Crystal	Symmetry	Case	Method	Remark	Result
Hg4Pd4La3	Immm	-	DFT-PBEsol	-	formation energy per atom -0.65 eV atom⁻¹
Ca6W2N6O	R-3	at 9 GPa	r2SCAN+rVV10	-	computed minimum direct band gap 1.749 eV
Hg2GeS4	I-42m	-	SCAN0	-	strong-absorption edge at α = 10 × 10⁴ cm⁻¹ 3.612 eV; R at 589 nm 18.73 %; refractive index at 589 nm 2.526; k at 589 nm 0.000; refractive index at 193 nm 2.067; k at 193 nm 1.205
InTaNbC	P-3m1	-	r2SCAN+SOC	-	formation energy per atom -0.52 eV atom⁻¹
NiAu6Ta	P4/mmm	-	DFT-PBEsol	-	formation energy per atom 0.14 eV atom⁻¹
Co2ZrSb	P6_3/mmc	-	PBEsol+DMFT	-	computed electronic band gap 0.00 eV
WSSe	-	sheet	GFN1-xTB (tight binding)	-	average in-plane Young's modulus of the sheet 110.5 N/m
AlGa2B2As5	P1	-	revPBE0	-	computed electronic band gap 1.96 eV
GaAu2Mg	Fm-3m	biaxial ε∥ = +1.6%, (001) plane	DFT-PBEsol	-	computed electronic band gap 0.00 eV
C5H7N11O6	P-1	under 0.5 GPa	HSE06+D3(BJ)	-	computed minimum direct band gap 3.057 eV
Ca7Sb3O2	I4/mmm	-	DFT (LDA)	-	formation energy per atom -1.86 eV atom⁻¹
CaSr2Se3	Cmcm	-	DFT-HSE06	doubtful	me* 0.53 m_e